Calculated properties

With r2SCAN+rVV10, we obtain for a gain peak (mostly the antisymmetric B-H stretch of BH3 bonded to Si) in the infrared difference spectrum (after less before, reacting groups only, field normal to the surface, 20 cm-1 line width) of the step B2H6(g) → BH3* + BH3(g) (at two neighbouring top atoms (bare Si and bare Si)) on Si(111) with adsorbed H covering the rest of the surface (1.2 nm² cell) (remark: not checked against measurements; the product may have lower forms) an IR intensity gain per cell, expressed as a single line of equal peak height of 2.7 km/mol.